Calculations on the lithium nickel iron oxide LiNi2FeO4 (I4/mmm) with r2SCAN+rVV10 yield a net spin moment of 0.00 μ_B/atom.